Calculated properties

Formula	Space group	System	Functional	Remark	Result
beta-silicon nitride	P6_3/m	vacancy–C defect pair (v_N–C_N), charge-state-specific ground-state geometry	DD-r2SCAN	the supercell may bias an open shell's anisotropy; not checked against measurements	slope of the formation energy with tensile biaxial strain in the (001) plane (charge -1, Fermi level at the valence band top) 7 meV/%; slope of the formation energy with tensile strain under uniaxial stress along [100] (charge -1, Fermi level at the valence band top, minimum over orientations) -123 meV/%; slope of the formation energy with tensile strain under uniaxial stress along [100] (charge -1, Fermi level at the valence band top, maximum over orientations) 114 meV/%
alpha-Al2O3	R-3c	Ir on Al's site, in its lowest form at each charge	HSE	the supercell may bias an open shell's anisotropy; not checked against measurements	slope of the formation energy with tensile biaxial strain in the (001) plane (charge +1, Fermi level at the valence band top) -86 meV/%; slope of the formation energy with tensile strain under uniaxial stress along [100] (charge +1, Fermi level at the valence band top) -30 meV/%
baddeleyite-type hafnium oxide	-	Mn on the Hf site (Mn_Hf), charge-state-specific ground-state geometry	r²SCAN	the supercell may bias an open shell's anisotropy; not checked against measurements	slope of the formation energy with tensile biaxial strain in the (001) plane (charge 0) 173 meV/%; slope of the formation energy with tensile strain under uniaxial stress along [100] (charge 0) 26 meV/%
InGaZnO4	P2/m	Li on Zn's site, with its cations ordered, in its lowest form at each charge	DD-r2SCAN	the supercell may bias an open shell's anisotropy; not checked against measurements	slope of the formation energy with tensile biaxial strain in the (001) plane (charge 0) 27 meV/%; slope of the formation energy with tensile strain under uniaxial stress along [100] (charge 0) -3 meV/%